compound	space group	theory	heat of formation [eV/atom]
RbKNaSb	P-3m1	r2SCAN meta-GGA	-0.57